First-principles data

pristine p(2×2)-reconstructed Si(100) with buckled dimers, surface Si atom (bonded to 3 Si, and to Si of the adsorbate; 0.3 Å below the adsorbate-free surface's top heavy atom) beside reacted SiF4 (split into F3Si (on Si) and F (on Si)), 0.85 nm⁻² coverage | r2SCAN+rVV10 (remark: other products may be lower) | shortest bond length Si-Si 2.35 Å | longest bond length Si-Si 2.42 Å | bond length Si-Si (to the adsorbate) 2.31 Å